formula; space group; method; result
Ca-Pt-Cu compound Ca4Pt2Cu; R-3m; r2SCAN meta-GGA; "shortest Ca–Pt bond length 2.98 angstrom; shortest Ca–Cu bond length 3.03 angstrom"
HfZr2Ag; P4/mmm; r2SCAN meta-GGA; "shortest Zr–Ag bond length 3.04 angstrom; shortest Hf–Zr bond length 3.13 angstrom"
Cu-Ag-Zn compound CuAg6Zn5; Immm; r2SCAN meta-GGA; "shortest Ag–Zn bond length 2.70 angstrom; shortest Cu–Ag bond length 2.73 angstrom"
V-Ir-Pt compound V5Ir4Pt; P4/mmm; r2SCAN meta-GGA; "shortest V–Ir bond length 2.65 angstrom; dNN(Pt–Pt) 2.73 angstrom"
Sc-Rh-Al-Sn compound Sc3RhAl3Sn2; P-62m; r2SCAN meta-GGA; "shortest Rh–Al bond length 2.60 angstrom; shortest Sc–Rh bond length 2.75 angstrom; shortest Al–Sn bond length 2.78 angstrom"
LiPm2OsO6 (lithium promethium osmium oxide); P2_1/c; r2SCAN meta-GGA; "shortest Os–O bond length 1.96 angstrom; shortest Li–O bond length 2.05 angstrom; shortest Pm–O bond length 2.33 angstrom"
Cs3TlMn2I8 (cesium thallium manganese iodide); P-3m1; r2SCAN+U+rVV10; "shortest Mn–I bond length 2.64 angstrom; shortest Tl–I bond length 3.31 angstrom; shortest Cs–I bond length 3.68 angstrom"
NaMgSbS3; P21/m; r2SCAN+rVV10; "shortest Mg–S bond length 2.59 angstrom; shortest Sb–S bond length 2.62 angstrom; shortest Na–S bond length 2.75 angstrom"
CoHf6N4; Cmcm; r2SCAN meta-GGA; "shortest Hf–N bond length 2.24 angstrom; shortest Co–Hf bond length 2.54 angstrom"
Ba-Cu-In compound Ba2CuIn3; Cm; r2SCAN meta-GGA; "shortest Cu–In bond length 2.79 angstrom; shortest Ba–In bond length 3.44 angstrom; shortest Ba–Cu bond length 3.47 angstrom"
BiPoBr; P3m1; r2SCAN+rVV10; "shortest Bi–Po bond length 3.09 angstrom; shortest Bi–Br bond length 3.15 angstrom"
V-Cr compound V13Cr3; Amm2; r2SCAN meta-GGA; "dNN(Cr–Cr) 2.52 angstrom; shortest V–Cr bond length 2.54 angstrom; dNN(V–V) 2.56 angstrom"
TaMnB3 (tantalum manganese boride); Cmcm; r2SCAN meta-GGA; "dNN(B–B) 1.77 angstrom; shortest Mn–B bond length 2.14 angstrom; shortest Ta–B bond length 2.38 angstrom"
Tl2Ag2USe4 (thallium silver uranium selenide); C2/m; r2SCAN+rVV10; "shortest Ag–Se bond length 2.64 angstrom; shortest U–Se bond length 2.84 angstrom; shortest Tl–Se bond length 3.14 angstrom"
CeTcH4 (cerium technetium hydride); Ama2; r2SCAN meta-GGA; "shortest Tc–H bond length 1.72 angstrom; shortest Ce–H bond length 2.43 angstrom"
SrCaAgGe (strontium calcium silver germanide); F-43m; r2SCAN meta-GGA; "shortest Ca–Ag bond length 3.24 angstrom; shortest Sr–Ge bond length 3.24 angstrom"
ordered Sr0.75Ca0.25Ag; Pm; r2SCAN meta-GGA; "dNN(Ag–Ag) 2.86 angstrom; shortest Ca–Ag bond length 3.21 angstrom; shortest Sr–Ag bond length 3.24 angstrom"
β-Dy2B4O9; -; r2SCAN meta-GGA; "shortest B–O bond length 1.36 angstrom; shortest Dy–O bond length 2.25 angstrom"
(H3O)2SnCl6·8H2O; P2_1/c; r2SCAN+rVV10; "shortest O–H bond length 0.97 angstrom; shortest H–Cl bond length 2.21 angstrom; shortest Sn–Cl bond length 2.43 angstrom"
K2LiNbS4 (potassium lithium niobium sulfide); P-1; r2SCAN+rVV10; "shortest Nb–S bond length 2.26 angstrom; shortest Li–S bond length 2.36 angstrom; shortest K–S bond length 3.14 angstrom"
C5H8NO3PS; P2_1/c; r2SCAN+rVV10; "shortest H–O bond length 0.99 angstrom; shortest H–N bond length 1.06 angstrom; shortest C–H bond length 1.08 angstrom; shortest P–O bond length 1.52 angstrom; shortest P–S bond length 1.98 angstrom"
Zr-Pd-Zn compound ZrPd4Zn5; P4/mmm; r2SCAN meta-GGA; "shortest Pd–Zn bond length 2.61 angstrom; shortest Zr–Zn bond length 2.89 angstrom"
V2Ni9As; P4/mmm; r2SCAN meta-GGA; "shortest V–Ni bond length 2.45 angstrom; dNN(Ni–Ni) 2.48 angstrom; shortest Ni–As bond length 2.49 angstrom"
C6H15NO2; P-1; r2SCAN+rVV10; "shortest H–N bond length 1.04 angstrom; shortest C–H bond length 1.09 angstrom; shortest C–O bond length 1.25 angstrom; shortest C–N bond length 1.51 angstrom"